Calculated properties

When AlB2-type HfB2 [P6/mmm] is calculated with DFT-r2SCAN, the heat of formation is -1.1 eV per atom. Experimentally, HfB2 (P6/mmm) has a formation enthalpy of -334.7 kJ/mol (hexagonal, 298 K).
When CaAl [Cmcm] is calculated with DFT-PBEsol, the heat of formation is -0.2 eV per atom.
When ZrMo$_3$Se$_2$Te$_6$ [P3m1] is calculated with BEEF-vdW, the heat of formation is -0.4 eV per atom.
We ran PET-OMAD-S (machine-learned potential) on Cd$_3$SnS$_3$Te [R3m] and found that its heat of formation is -0.4 eV per atom.
When As$_2$Te$_5$ [Fdd2] is calculated with DFT-PBEsol, the heat of formation is 0.1 eV per atom.
When YScGa$_2$N$_4$ [C2/m] is calculated with DFT-PBEsol, the heat of formation is -1.0 eV per atom.
We ran DFT-PBEsol on TaTiMo$_4$ [P-3m1] and found that its heat of formation is -0.1 eV per atom.
When AgInS2 [Pmn21] is calculated with DFT (LDA) (remark: doubtful: it includes the strain energy of another functional's geometry), the heat of formation is -0.4 eV per atom.
We ran DFT-PBEsol on GaAl$_3$N$_2$P$_2$ [P3m1] and found that its heat of formation is -0.5 eV per atom.
When Zn3SSeTe [Imm2] is calculated with rev-vdW-DF2, the heat of formation is -0.6 eV per atom.
When Cd$_2$Zn$_2$S$_3$Se [Cmm2] is calculated with DFT-HSE06, the heat of formation is -0.8 eV per atom.
We ran r²SCAN+rVV10 on PbHg$_3$S$_2$Te$_2$ [R3m] and found that its heat of formation is -0.2 eV per atom.